DFT results

compound & symmetry & system & experiment & method & result \\
\hline
O3-NaVO$_2$ & - & - & - & r2SCAN & magnetic energy difference ΔE = E$_{other}$ − E$_{FM}$ (lowest-energy other order) -50 meV per magnetic atom \\
Cd3 Pd5 & Cmmm, No. 65 & - & - & r2SCAN & volume 16.4 Å^3/atom \\
(111) CaF2-type CoSi$_2$ surface & - & nonmagnetic calculation & CoSi2 (Fm-3m): work function 4.4 eV & PBEsol & work function φ 5.14 eV \\
Ni2PtSn4 & C2/m & - & - & r2SCAN+rVV10 & bulk elastic modulus 124 GPa \\
C2 F4 O4 S1 & P2$_1$/c, No. 14 & - & - & r2SCAN+rVV10 & calculated density 2.33 g cm⁻³; energy above the convex hull of competing phases 171 meV/atom; cohesive energy 4.50 eV/atom \\
(11$\bar{1}$) Mn16 O48 Si15 Ti1 surface & P1, No. 1 & - & - & r2SCAN+U & surface energy γ 0.85 J/m² \\
(0001) B1 C1 Mg1 surface & P$\bar{6}$m2, No. 187 & - & - & r2SCAN & work function φ 3.88 eV \\
F48 In8 P7 Rh1 & P1, No. 1 & - & - & r2SCAN & calculated density 3.73 g cm⁻³; energy above the convex hull of competing phases 163 meV/atom; cohesive energy 3.95 eV/atom \\